Calculated properties

BaGaSiF [P4/nmm], in the BaAlSiF lattice by PBEsol (remark: doubtful) => density of states within about 0.2 eV of the Fermi level 0.124 states/eV per atom
hexagonal WC, -3% uniaxial deformation along [11-20] by HSE12s => density of states within about 0.2 eV of the Fermi level 0.091 states/eV per atom, energy relative to the unstrained cell 22.72 meV/atom, uniaxial stress, positive in tension -24.50 GPa
B2 IrAl, P = 4 GPa by WC => density of states within about 0.2 eV of the Fermi level 0.299 states/eV per atom, mean Fermi velocity 4.213 10⁵ m/s
Mn-Co compound MnCo2 [Fd-3m] by PBEsol+SOC => density of states within about 0.2 eV of the Fermi level 1.103 states/eV per atom, largest spin moment on one atom 3.458 μB, largest orbital moment on one atom, in size 0.085 μB
zirconium nickel zinc germanide (ZrNi4Zn2Ge) [P4/mmm] by PBEsol => density of states within about 0.2 eV of the Fermi level 0.589 states/eV per atom, shear modulus (Hill average) 47.00 GPa, Young's modulus (Hill average) 128.9 GPa, elastic constant C11 266.1 GPa, elastic constant C12 81.43 GPa, elastic constant C13 155.7 GPa
Hf-Zn-Ga compound HfZnGa [P6_3/mmc], in the TiZnGa lattice by PBEsol => density of states within about 0.2 eV of the Fermi level 0.277 states/eV per atom
Mn [P6_3/mmc], P = 5 GPa by LDA => density of states within about 0.2 eV of the Fermi level 1.333 states/eV per atom
calcium magnesium platinum germanide (Ca2MgPt4Ge3) [P-4m2], biaxial ε_∥ = -1%, (110) plane by PBEsol => density of states within about 0.2 eV of the Fermi level 0.553 states/eV per atom, energy relative to the unstrained cell -0.422 meV/atom, mean in-plane stress, positive in tension 0.174 GPa
HfNi4Cd [F-43m] by AM05 => density of states within about 0.2 eV of the Fermi level 0.702 states/eV per atom
Fe6AlGaB [P-6], no spin by MS-PBEl => density of states within about 0.2 eV of the Fermi level 1.468 states/eV per atom, energy relative to the ferromagnetic start 552.1 meV per Fe atom
rubidium molybdenum bromide (RbMoBr6) [R-3m] by LAK => density of states within about 0.2 eV of the Fermi level 0.671 states/eV per atom, spin polarisation near the Fermi level 99.95 %, largest spin moment on one atom 1.159 μB
nickel phosphide (Ni2P) [I4/mcm] by r2SCAN => density of states within about 0.2 eV of the Fermi level 0.570 states/eV per atom
scandium niobium antimonide (Sc2NbSb) [Ama2] by r2SCAN => density of states within about 0.2 eV of the Fermi level 0.923 states/eV per atom
iron iridium silicide (Fe6IrSi) [R-3m] by HSE06 => density of states within about 0.2 eV of the Fermi level 0.214 states/eV per atom, spin polarisation near the Fermi level 8.52 %, largest spin moment on one atom 3.365 μB
Nb-Ni-Cu-Al compound NbNi2Cu3Al2 [P3m1] by PBEsol => density of states within about 0.2 eV of the Fermi level 0.523 states/eV per atom
Au-Cu-Bi compound Au5Cu4Bi [P3m1] by PBEsol => density of states within about 0.2 eV of the Fermi level 0.343 states/eV per atom
Sc5NiAg4 [P4/mmm] by MS1 => density of states within about 0.2 eV of the Fermi level 0.709 states/eV per atom
Ta-Ir compound TaIr [Pm-3m] by r2SCAN => density of states within about 0.2 eV of the Fermi level 1.254 states/eV per atom, mean Fermi velocity 5.009 10⁵ m/s
ruthenium iridium oxide (Ru2IrO6) [P-3m1] by M11-L => density of states within about 0.2 eV of the Fermi level 0.318 states/eV per atom
Ir5Ge2Si3 [P2/m], P = 4.5 GPa by r2SCAN => density of states within about 0.2 eV of the Fermi level 0.322 states/eV per atom
Pd-Au-Ag-Sn compound PdAuAg2Sn6 [P2], +0.8% uniaxial deformation along [100] by PBEsol => density of states within about 0.2 eV of the Fermi level 0.404 states/eV per atom, energy relative to the unstrained cell 0.180 meV/atom, uniaxial stress, positive in tension 0.307 GPa
zirconium cobalt palladium silicide (Zr2CoPdSi2) [C2/m] by r2SCAN => density of states within about 0.2 eV of the Fermi level 0.497 states/eV per atom, shear modulus (Hill average) 105.0 GPa, Young's modulus (Hill average) 263.2 GPa, Poisson's ratio (Hill average) 0.253, longitudinal speed of sound in a polycrystal 6.650 km/s, transverse speed of sound in a polycrystal 3.823 km/s
CsRbIrCl4Br2 [I-4m2] by PBEsol+SOC (remark: doubtful: the average over energy may be far from the value at the Fermi level itself, and can even change the other way) => density of states within about 0.2 eV of the Fermi level 0.466 states/eV per atom
La-Ag-Sn compound La5Ag4Sn [P4/mmm] by HSE06 => density of states within about 0.2 eV of the Fermi level 0.695 states/eV per atom